{"formula": "monoclinic Ca₅Si₂N₆", "sg": "C2/m", "xc": "r2SCAN meta-GGA", "volumetric mass density [g cm⁻³]": 3.08, "E_compound − E_competing phases [meV/atom]": -30, "E_coh [eV atom⁻¹]": 5.08}
{"formula": "NaCl-type caesium fluoride", "case": "no spin", "xc": "r2SCAN meta-GGA", "volumetric mass density [g cm⁻³]": 4.64, "E_coh [eV atom⁻¹]": 3.63, "observed": "CsF (Fm-3m): density 4.638 g/cm³, cohesive energy 3.56 eV per atom"}
{"formula": "tetragonal Ra₃Bi₂O₆", "sg": "I4/mmm", "xc": "r2SCAN meta-GGA", "volumetric mass density [g cm⁻³]": 8.87, "E_compound − E_competing phases [meV/atom]": 0, "E_coh [eV atom⁻¹]": 4.47}
{"formula": "monoclinic InVF₄", "sg": "C2/c", "xc": "r2SCAN+U", "volumetric mass density [g cm⁻³]": 4.53, "E_compound − E_competing phases [meV/atom]": -3}
{"formula": "MAX-phase Ti₂GeC", "xc": "r2SCAN meta-GGA", "volumetric mass density [g cm⁻³]": 5.63, "E_compound − E_competing phases [meV/atom]": -3, "E_coh [eV atom⁻¹]": 6.10, "total density of states (TDOS) at E_F [per eV per atom]": 0.39, "observed": "density 5.68 g/cm³ (theoretical density from lattice parameters)"}
{"formula": "zincblende magnesium sulphide", "xc": "r2SCAN meta-GGA", "volumetric mass density [g cm⁻³]": 2.06, "E_compound − E_competing phases [meV/atom]": 33, "observed": "MgS (cubic, Fm-3m): density 2.68 g/cm³ (theoretical density)"}
{"formula": "MgB2O4", "sg": "Pbcn", "xc": "r2SCAN meta-GGA", "volumetric mass density [g cm⁻³]": 2.69, "E_compound − E_competing phases [meV/atom]": 69, "E_coh [eV atom⁻¹]": 6.33}
{"formula": "tetragonal Fe₃Co", "sg": "P4/mmm", "xc": "r2SCAN meta-GGA", "volumetric mass density [g cm⁻³]": 8.21, "E_compound − E_competing phases [meV/atom]": 5, "E_coh [eV atom⁻¹]": 4.81, "total density of states (TDOS) at E_F [per eV per atom]": 0.31}
{"formula": "monoclinic NaBaPS₄", "sg": "P2₁/m", "xc": "r2SCAN+rVV10", "volumetric mass density [g cm⁻³]": 2.88, "E_compound − E_competing phases [meV/atom]": 30, "E_coh [eV atom⁻¹]": 4.06}
{"formula": "cubic CaYRuH₆", "sg": "F4̄3m", "xc": "r2SCAN meta-GGA", "volumetric mass density [g cm⁻³]": 4.33, "E_compound − E_competing phases [meV/atom]": 43, "E_coh [eV atom⁻¹]": 3.58, "total density of states (TDOS) at E_F [per eV per atom]": 0.24}
{"formula": "In2S3", "sg": "Imm2", "xc": "r2SCAN+rVV10", "volumetric mass density [g cm⁻³]": 4.18, "E_coh [eV atom⁻¹]": 3.61, "observed": "In2S3 (I41/amd): cohesive energy 3.45 eV per atom (heats of formation); In2S3 (β, I41/amd): density 4.61 g/cm³"}
{"formula": "alpha-gallium(III) nitride", "xc": "r2SCAN meta-GGA", "volumetric mass density [g cm⁻³]": 6.11, "E_compound − E_competing phases [meV/atom]": -646, "E_coh [eV atom⁻¹]": 4.47, "observed": "density 6.1 g/cm³ (hexagonal, 293 K), cohesive energy 4.48 eV per atom (printed per chemical bond, four bonds per atom pair)"}
{"formula": "tetragonal LiZn₂InSe₄", "sg": "I4̄2m", "xc": "r2SCAN+rVV10", "volumetric mass density [g cm⁻³]": 4.93, "E_compound − E_competing phases [meV/atom]": 7, "E_coh [eV atom⁻¹]": 3.23}
{"formula": "BaSr2(AsO4)2", "sg": "R-3m", "xc": "r2SCAN meta-GGA", "volumetric mass density [g cm⁻³]": 5.23, "E_compound − E_competing phases [meV/atom]": 10, "E_coh [eV atom⁻¹]": 5.13}
{"formula": "tetragonal ZrP₂Se₆", "sg": "P4₂/m", "xc": "r2SCAN meta-GGA", "volumetric mass density [g cm⁻³]": 4.12, "E_compound − E_competing phases [meV/atom]": 16, "E_coh [eV atom⁻¹]": 3.67}
{"formula": "B2 LuZn", "sg": "Pm3̄m", "xc": "r2SCAN meta-GGA", "volumetric mass density [g cm⁻³]": 9.57, "E_compound − E_competing phases [meV/atom]": -64, "E_coh [eV atom⁻¹]": 3.26, "total density of states (TDOS) at E_F [per eV per atom]": 0.63}
{"formula": "tetragonal Mg₂VF₆", "sg": "P4₂/mnm", "xc": "r2SCAN+U", "volumetric mass density [g cm⁻³]": 3.46, "E_compound − E_competing phases [meV/atom]": 4}
{"formula": "α-zirconium nitride iodide", "sg": "Pmmn", "xc": "r2SCAN+rVV10", "volumetric mass density [g cm⁻³]": 5.30, "E_compound − E_competing phases [meV/atom]": -130, "E_coh [eV atom⁻¹]": 5.74, "observed": "density 5.31 g/cm³ (FeOCl type, X-ray density, X-ray powder diffraction)"}
{"formula": "tetragonal Ba₈Y₄CuMo₃O₂₄", "sg": "I4/m", "xc": "r2SCAN+U+rVV10", "volumetric mass density [g cm⁻³]": 6.17, "E_compound − E_competing phases [meV/atom]": 23}
{"formula": "monoclinic HfZr₅N₆", "sg": "C2/m", "xc": "r2SCAN meta-GGA", "volumetric mass density [g cm⁻³]": 8.30, "E_compound − E_competing phases [meV/atom]": 27, "E_coh [eV atom⁻¹]": 7.23, "total density of states (TDOS) at E_F [per eV per atom]": 0.31}
{"formula": "orthorhombic DyNiGe", "sg": "Pnma", "xc": "r2SCAN meta-GGA", "volumetric mass density [g cm⁻³]": 9.32, "E_compound − E_competing phases [meV/atom]": -38, "total density of states (TDOS) at E_F [per eV per atom]": 0.55}
{"formula": "tetragonal W₂FeB₂", "sg": "P4/mbm", "xc": "r2SCAN meta-GGA", "volumetric mass density [g cm⁻³]": 14.08, "E_compound − E_competing phases [meV/atom]": -26, "E_coh [eV atom⁻¹]": 6.97, "total density of states (TDOS) at E_F [per eV per atom]": 0.34}
{"formula": "monoclinic SrGa₂O₄ (strontium gallate)", "sg": "C2", "xc": "r2SCAN meta-GGA", "volumetric mass density [g cm⁻³]": 4.74, "E_compound − E_competing phases [meV/atom]": 25, "E_coh [eV atom⁻¹]": 5.09}
{"formula": "monoclinic Ba₂NdRuO₆", "sg": "C2/m", "xc": "r2SCAN meta-GGA", "volumetric mass density [g cm⁻³]": 6.66, "E_compound − E_competing phases [meV/atom]": -42}